Computed values

- NbTe (P6$_{3}$/mmc): DFT (r2SCAN) V/N 21.6 Å3/atom